Simulation summary

[DFT-r2SCAN] AlMn6LuGe5 [P6mm] (remark: the magnetic order is undecided): largest atomic moment = 2.64 μB, magnetisation = 0.00 T, size of the spin polarisation at Fermi level = 0.00 %, lead of parallel spins over the best other order = -3 meV per magnetic atom
[strained cells' levels (r²SCAN, without spin-orbit coupling)] ordered MgSe0.5S0.5 [P-4m2]: holes' deformation potential = 3.4 eV
[HSE06+TS (on r²SCAN+rVV10's structures, with its gain from restacking)] ScSb3Te6 [R-3m], scheme: MBD-FI, parts: layers: exfoliation energy in HSE06+TS = 18.0 meV/Å²
[DFT-r2SCAN] Al2Ag5Mg [Immm]: energy of formation = 0.00 eV per atom
[DFT-r2SCAN] HoMnAl [Imma]: density = 6.96 g/cm³, energy above competing phases = -17 meV/atom, states at Fermi level = 0.79 per eV per atom
[DFT-r2SCAN] InCuSiS4 [I-4]: lattice thermal conductivity along a at 300 K by the Boltzmann equation in r2SCAN = 6.94 W/(m K), lattice thermal conductivity along b at 300 K by the Boltzmann equation in r2SCAN = 6.94 W/(m K), lattice thermal conductivity along c at 300 K by the Boltzmann equation in r2SCAN = 9.65 W/(m K), free path beyond which half of the heat is carried at 300 K by the Boltzmann equation in r2SCAN = 158.6 nm, mean lattice thermal conductivity with one isotope of each element at 300 K by the Boltzmann equation in r2SCAN = 7.89 W/(m K), share of the heat-carrying phonons' scattering that is by four-phonon collisions at 300 K by the Boltzmann equation in r2SCAN = 15.4 %
[DD-RSH-CAM with spin-orbit coupling] delafossite CuYO2 [R-3m]: theoretical excess of the least direct gap over the band gap by DD-RSH-CAM = 0.13 eV
[DFT-r2SCAN] Ti2AlGe3 [Pmmn]: net moment = 0.00 μB per atom
[r²SCAN+rVV10] SnCdCu2SeS3 [Cm]: theoretical band gap = 0.24 eV
[r²SCANh] InBiTe [Pnma]: energy of formation = -0.36 eV per atom
[DFT-r2SCAN] Ti2GeO6 [P4_2/mnm]: energy of formation = -2.80 eV per atom
[r²SCAN+rVV10] PtTh3Te2 [C2/m], (131) surface: surface energy = 0.99 J/m²
[r²SCANh] AlLa3Se6 [Cmc2_1]: theoretical least direct gap = 2.76 eV, density = 5.15 g/cm³, energy above competing phases = 6 meV/atom
[r²SCAN, intrinsic part, bands filled at 300 K] GeNbTe6 [Pm]: spin Hall conductivity in r2SCAN = 184 ħ/e S/cm, spin Hall conductivity in r2SCAN with the spin along its own flow = 265 ħ/e S/cm
[DFT-r2SCAN] Nb2ScK3O8 [P-3m1]: volume = 16.3 Å³ per atom
[DFT-r2SCAN] ZrHfCa4O8 [Pbam], temperature: 300: lattice thermal conductivity in its best direction at 300 K by the Boltzmann equation in r2SCAN = 10.15 W/(m K), mean lattice thermal conductivity with one isotope of each element at 300 K by the Boltzmann equation in r2SCAN = 7.12 W/(m K), share of the heat-carrying phonons' scattering that is by four-phonon collisions at 300 K by the Boltzmann equation in r2SCAN = 4.7 %, free path beyond which half of the heat is carried at 300 K by the Boltzmann equation in r2SCAN = 37.6 nm, lattice thermal conductivity along a at 300 K by the Boltzmann equation in r2SCAN = 5.44 W/(m K), lattice thermal conductivity along b at 300 K by the Boltzmann equation in r2SCAN = 5.51 W/(m K)